{"formula": "gaseous SrS⁺", "case": "doublet, cation of: strontium monosulfide", "xc": "ωB97X-D3(BJ)", "Sr–S distance [Å]": 2.566}